Calculated properties

formula  space group  system  theory  remark  result
monoclinic Ga1 Na1 Sb1  C2/m  in the NaGaAs lattice  HSE06  -  theoretical E_gap 0.5 eV
cubic Fe1 Rh1 Zr2  Fm3̄m  -  mBEEF  doubtful: it includes the strain energy of another functional's geometry  formation energy per atom -0.6 eV/atom